{"compound": "BeCd2O3", "space_group": "Imm2", "system": "on the lattice of BeMg2O3", "method": "HISS", "calculated direct band gap [eV]": 3.148}
{"compound": "K₂Mg₂SbBi", "space_group": "P4mm, no. 99", "method": "GGA-PBEsol", "E_form [eV atom⁻¹]": -0.54}
{"compound": "SnSi₃", "space_group": "P3̄m1, no. 164", "system": "at 3 GPa", "method": "GGA-PBEsol", "remark": "without LO-TO splitting", "highest Γ-point phonon frequency [1/cm]": 483}
{"compound": "Co₄Pt", "space_group": "Immm, no. 71", "system": "cell parameters taken from Co₄Ni", "method": "PET-OMat-S (machine-learned potential)", "lowest zone-center optical phonon frequency (negative if imaginary) [1/cm]": 122.7}